First-principles data

| crystal | space group | system | functional | result |
|---|---|---|---|---|
| MgCdSSe | Cm | neutral Mg-site vacancy (V(Mg)) (next to 1 S and 3 Se), cell size N_atoms = 36 | HSE | theoretical widest gap near the Fermi level 1.994 eV; theoretical gap between filled and empty levels 0.154 eV; net spin moment of the cell 2 μB; largest spin moment on one atom 0.387 μB |
| L12 CrPt3 | - | substitutional Hf on the Cr site (Hf(Cr)), sublattice concentration 1/8 | r²SCAN | density of states within about 0.4 eV of the Fermi level 1.042 states/eV per atom; spin polarisation near the Fermi level 45.73 %; net spin moment of the cell 21.38 μB; largest spin moment on one atom 3.291 μB |